DFT results

Task: estimate the DD-RSH-CAM result for interstitial Cu in cubic Y2O3 [Ia-3].
Answer: d_NN(Cu–O) at q = +3 1.97 Å, d_NN(Cu–O) at q = +2 2.06 Å and d_NN(Cu–O) at q = +1 1.92 Å

Q: What does HSE06 give for Cu on Pb's site in tetragonal PbTiO3 [P4mm]?
A: The d_NN(Cu–O) at q = +1 is 1.81 Å, the Cu dopant offset from the lattice site at q = +1 is 1.37 Å, the d_NN(Cu–O) at q = 0 is 1.92 Å, the Cu dopant offset from the lattice site at q = 0 is 1.26 Å, the d_NN(Cu–O) at q = -1 is 2.12 Å and the Cu dopant offset from the lattice site at q = -1 is 0.87 Å.